crystal	space group	case	method	remark	result
Al-substituted ZnTe (F-43m, Zn-site dopant fraction 6.25%, dopant concentration 1.1×10²¹ cm⁻³)	-	periodic dopant array, charge state q = 0, cell fixed to the undoped r2SCAN+rVV10 lattice, no SOC	HSE06 on r2SCAN geometries	not checked against measurements	number of free electrons donated by each dopant atom 1; theoretical bandgap of the undoped material 2.283 eV
monoclinic HfO2(-111), initially bare, with O replaced by S at 3.1 per nm²	-	recoil ejection of HfS from the surface, outward-normal kick to the whole HfS group incl. shared ligands, 4 Hf-O, 1 Hf-S and 1 S-Hf bonds to the surface, Hf 1.48 Å below the highest atom, 1.31 nm² cell, 0 K	r2SCAN+rVV10 on r2SCAN geometries	not checked against measurements	unrelaxed binding energy of HfS (cost of removal as a neutral unit, all atoms fixed) 18.13 eV
a shorted capacitor of polar (Pca21) Hf0.5Zr0.5O2 (001) between Si-ended CoSi2(001) electrodes	-	8 cation planes thick, ordered alloy, fluorite-type CoSi2 strained to fit the film, abrupt single-domain model, polarization counted from cubic fluorite, with 1 O added for each outermost cation at its top interface	TASK on r2SCAN+rVV10 geometries	not checked against measurements; the electrode is strained by up to 5.1%; an electrode reconstructed; such voltages were far off in lab checks, mostly with the wrong sign	built-in voltage (ΦBn,top − ΦBn,bottom)/q at D = 0 -0.23 V
protolytic elimination of HCl from NiClF + HF to form NiF2 in the gas phase	-	-	ωB97X-D3(BJ)	-	first reactant's reacting Ni–Cl bond length 2.05 Å; Mayer bond order in reactant 1 of the Ni–Cl bond involved in the reaction 1.16; first reactant's Hirshfeld charge on nickel 0.49 e; R_H–F (reacting bond in reactant 2) 0.93 Å; Mayer bond order of the reacting H-F bond in the second reactant 0.97
bare Si0.5Ge0.5(100), with buckled dimers (p(2×2))	-	O atom (in CO; bonded to C) of reacted Mo(CO)6 (split into C5MoO5 (on Ge and Si) and CO (on Si)), coverage 0.82 per nm²	r2SCAN ΔSCF on r2SCAN+rVV10 geometries	its lab check passed, but had no case like this; one random arrangement of the alloy; other products may be lower; less sure, as electrons probably drifted into a level that the hole pulls down	O 1s BE (vs. E_vac of the adsorbate-free surface, one-point calibration to experiment) 538.31 eV
amorphous Ga-Zn mixed oxide with a molar Ga-to-Zn ratio of 1:1	-	O atom (bonded to 2 Ga and 1 Zn at 1.81 to 1.95 Å), defect-free, melt-quenched sample 3	DFT (r2SCAN)	such values missed their lab check; a learned potential made the glass	¹⁷O quadrupole coupling C_Q (eQV_zz/h) 6.13 MHz; ηQ 0.35
GaP (F-43m) with Si on 6.25% of the P sites (1.5×10²¹ cm⁻³)	-	periodic array of neutral dopants, at the undoped r2SCAN lattice, no spin-orbit coupling	LAK on r2SCAN geometries	the same calculation in HSE06 missed its lab check	m_opt (pristine host, rigid-band model, equal hole density) 0.510 m₀; unscreened ħω_p (undoped host, rigid bands, same hole concentration) 2.04 eV
gaseous BBr2(SH)	-	name: dibromo(sulfanyl)borane	binary-encounter-Bethe (BEB) theory on G0W0 levels//ωB97X-D3(BJ)	this method missed its lab check	maximum total ionisation cross section by electron impact 14.2 Å²
clean (111) surface of iridium	-	N atom (in C8H20N2Si; bonded to H, C and Si, and to Ir of the surface) of reacted SiH2(NHtBu)2 (split into C8H20N2Si (on Ir) and 2 × H (on Ir)), at a coverage of 0.63/nm²	r2SCAN on r2SCAN+rVV10 geometries	other products may be lower	ground-state q_Bader(N) -1.41 e; Q_Bader of N (final state, incl. core-hole charge) -1.34 e; change in adsorbate Bader electron population from the ground state to the core-hole state (overestimates electron transfer) 0.72
lone Fe ad-atom on Nb(110)	-	-	r2SCAN+rVV10	this method missed its lab check on barriers; functionals disagree on its spin	hopping barrier along the easiest diffusion direction 0.286 eV
activated complex through which SiHCl3 and Ga(CH3)3 exchange ligands in the gas phase to form SiHCl2CH3 and Ga(CH3)2Cl	-	singlet reaction channel	ωB97X-D3(BJ)	-	absolute value of the imaginary frequency 102 cm⁻¹; Hirshfeld charge of the first reactant fragment -0.17 e
amorphous Ga-Zn mixed oxide with a molar Ga-to-Zn ratio of 2:1	-	O atom (bonded to 2 Ga and 2 Zn; 3.51 Å from the defect) at an O vacancy with one H 3.0 Å away (charge -1; as H on metal; the missing O was bonded to 2 Ga and 2 Zn; the metals nearest to the vacant site are Ga at 1.1 Å, Ga at 1.7 Å, Zn at 2.5 Å, Ga at 3.2 Å and Zn at 3.4 Å)	DFT (r2SCAN)	not checked against measurements; a learned potential made the glass; metals trap two of the electrons; includes a lasting rearrangement of the glass; without the cell's charged background, about 0.2 eV higher per unit of positive charge; with the core hole its sign may differ	initial-state O 1s core-level binding energy shift relative to the O average in the defect-free film -0.08 eV; O 1s BE shift (initial state only, same atom, defective minus pristine) -0.25 eV
CH3C(CH3)NH* → CH3C(CH2)NH* + H* on Hf/N-terminated HfN(100)	-	-	r2SCAN+rVV10//rev-vdW-DF2	not checked against measurements	energy of reaction with all species adsorbed separately -0.50 eV
activated complex through which Ti(CH3)Br3 and Al(CH3)3 exchange ligands in the gas phase to form Ti(CH3)2Br2 and Al(CH3)2Br	-	singlet PES, step 2/2	ωB97X-D3(BJ)	-	absolute value of the imaginary frequency 45 cm⁻¹; Hirshfeld charge of the first reactant fragment -0.10 e
hydroxylated (001) face of anatase-phase TiO2 bearing 4.7 terminal OH groups per square nanometer	-	Cl atom (in Cl3Si; bonded to Si; one of 3 alike) of the adsorbed product of the step O-H* + SiCl4 → O-SiCl3* + HCl, at a coverage of 0.78/nm²	r2SCAN+rVV10	the real surface's full reconstruction is left out; the product may have lower forms	bonded Cl–Si distance 2.02 Å; height z (z = 0 at the top heavy atom of the adsorbate-free surface) 2.9 Å
cubic AlRh	No. 221	vacancy-mediated niobium diffusion, on the Rh sublattice, in a pair with one Rh vacancy	DFT (r2SCAN)	-	net atomic charge of Nb from Bader analysis, lowest-energy state -0.32 e; μ(Nb) in the lowest-energy state 1.23 Bohr magnetons; relaxation volume Ω_rel of the lowest-energy state 3.3 Å^3; closest Nb-Al contact in the lowest-energy structure 2.65 Å; closest Nb-Rh contact in the lowest-energy structure 2.98 Å
c-BN	-	carbon replacing nitrogen, total magnetization (μB): 1 for q = 0, 0 for q = -1	HISS	such values missed their lab check	vertical optical emission energy, conduction band to defect, charge 0 before capture 4.18 eV; Franck-Condon photoionization energy for electron release from charge -1 6.15 eV; vertical emission energy for radiative capture of a hole by the defect in charge state -1 0.50 eV; E_abs for hole photoemission to the valence band from q = 0 (vertical) 2.48 eV
hydroxylated (111) surface of bixbyite-type In2O3, bearing 3.4 bridging OH groups per square nanometre	-	reaction OH* + H2S → SH* + H2O (surface group's replacement), 1.78 nm² simulation cell	transition-state theory on HSE06-D3(BJ)//r2SCAN+rVV10	not checked against measurements; a barrierless path may exist; the product isn't quite the equation's; the saddle may be that of another motion	log10 of the rate constant in s⁻¹ from an intermediate at 100 °C 9.5; log10 of the rate constant in s⁻¹ from an intermediate at 200 °C 10.1; log10 of the rate constant in s⁻¹ from an intermediate at 300 °C 10.5; log10 of the rate constant in s⁻¹ from an intermediate at 400 °C 10.7
holmium-doped ZrO2 in the polar Pca2_1 phase, Ho on 6.25% of cation sites with compensating V_O on 1.56% of O sites	-	zero stress, one Zr30Ho2O63 special quasirandom structure (SQS)	DFT (r2SCAN)	-	average clamped static dielectric constant 26.0; static k value along the long a-axis at fixed strain 21.7; static dielectric constant along b at fixed strain 27.4; clamped static relative permittivity along the polar axis c 29.0
clean (110) surface of molybdenum	-	band of the symmetric stretch of H bonded to B and Mo (mixed with the antisymmetric stretch of H bonded to B and Mo; the 2nd highest in wavenumber of 3 such; one mode per cell) at the reacting site after the step BH3 → BH2* + H*, slab model with a cell area of 1.1 nm²	DFT-PBEsol	not checked against measurements; the product may have lower forms	IIR per cell (E ⊥ surface) 0.0 km/mol
amorphous In-Ga-Zn oxide (In:Ga:Zn = 3:1:1)	-	Zn atom (bonded to 5 O; 2.21 Å from the defect) at an O vacancy (charge +2; the missing O was bonded to 2 In and 2 Zn; nearest metals Zn at 2.2 Å, In at 2.5 Å, Zn at 2.6 Å, In at 2.7 Å and Zn at 3.6 Å)	DFT (r2SCAN)	such values missed their lab check; a learned potential made the glass	⁶⁷Zn quadrupolar coupling constant C_Q 33.1 MHz; ηQ 0.29
methylated silica glass (SiCOH) with equal numbers of methyl groups and Si atoms (simulation cell Si22C22O33H66)	-	reaction Si-O + CH3OH → Si-OCH3 + H-O of one molecule with one Si-O bond, in the final state after cleaving one typical 1.62 Å bond of a 132° Si–O–Si bridge, attacked Si center with 3 O and 1 C ligands, leaving O linked to 2 Si	r2SCAN+rVV10	the glass is a bond-switching model	net atomic charge on the attacked Si (Bader) 3.14 e; atoms-in-molecules (AIM) net charge of the leaving oxygen -1.51 e; AIM charge on the oxygen atom from the reactant molecule -1.39 e; net Bader charge on the transferring H 0.68 e
diamond-cubic Ge	No. 227	phosphorus substitutional paired with an antimony substitutional, at the measured lattice, charge 0, atom: P with 3 Ge at 2.34 to 2.35 Å, part of the defect	PBEsol ΔSCF on r2SCAN geometries	such values missed their lab check, which had only other elements; one k-point can split like atoms by about 0.3 eV; less sure, as charge may have moved towards the hole	P 2p core-level binding energy shift relative to substitutional P on the Ge site in charge state +1 -1.26 eV
cleavage of the Si–O bond in the Zr silicate model cluster SiF3-OZr(OH)3 by aqueous HF2⁻	-	3 additional explicit water molecules, 1 M etchant, associative pathway, not the lowest path found	r2SCAN-D4/SMD//B3LYP-D4	this method missed its lab check; the metal has fewer neighbors than in many solids, so may react far more easily than its film; the metal may hold too few waters; forms with a further bridge, which can be much lower, were left out	Gibbs free energy barrier at 25 °C (largest rise from the reactants or any preceding minimum) 58.0 kJ mol⁻¹